Computed values

paralammerite (Cu₃As₂O₈)
functional: r2SCAN+U
largest atomic moment: 0.74 μB
magnetisation: 0.00 T
lead of parallel spins over the best other order: -9 meV per magnetic atom